{"compound": "Hf3PtSe8", "space_group": "P-3m1", "system": "+0.8% biaxial strain in the (0001) plane", "method": "rVV10", "strain energy E_s [meV atom⁻¹]": 1.344, "average in-plane stress (σ_xx + σ_yy)/2 (tensile > 0) [GPa]": 1.062}